Compound	Symmetry	Method	Phonon cut-off frequency ν_max [cm-1]	Maximum ωLO(Γ) [cm-1]	First moment of the normalized phonon density of states [cm-1]	Debye temperature from the first moment of the phonon density of states [K]	Maximum phonon gap [cm-1]	Energy of zero-point lattice vibrations [meV per atom]
RbErZnTe3	Cmcm	r²SCAN+rVV10	198	198	99	189	0	18.3